Computed values

optB86b-vdW on r2SCAN geometries gives gold diffusion by exchange with a vacancy in rhodium aluminide [#221] (on Al's site, paired with a vacancy of Al, rich limits set by the pure elements or spontaneous vacancies, ignoring other compounds) (remark: the same calculation in r2SCAN missed its lab check; diffusion in real samples may be far faster) an Ea for diffusion, equilibrium cv, Rh-rich of 2.58 eV and an Ea for diffusion, equilibrium cv, Al-rich of 4.31 eV. PBEsol on HSE06 geometries predicts that substitutional tungsten on the hafnium site (WHf) in HZO [#7] (polar orthorhombic phase, Hf and Zr in alternate (001) planes, charge -1, spin 3/2, about C1 symmetry, nucleus: O with 1 Zr at 2.11 Å, 1 Hf at 2.12 Å and 1 W at 2.13 Å, 2.13 Å from the atom with the most spin) has an isotropic hyperfine parameter a for ¹⁷O of 1.40 MHz, an electron–nuclear dipolar coupling constant T for ¹⁷O (A∥ = A_iso + 2T) of 1.42 MHz and a site spin magnetisation (Voronoi-cell integration) of 0.093 electrons.